DFT results

We ran r2SCAN+D3(BJ) on TaMo₃S₆Se₂ (P6̄m2) and found that its DOS within ~0.4 eV of E_F is 0.187 states/eV per atom. We ran rev-vdW-DF2 on a neutral carbon-site vacancy (next to 2 Hf and 4 Ti) in HfTi₄C₅ (C2/m) (30-atom cell) and found that its DOS within ~0.4 eV of E_F is 0.203 states/eV per atom.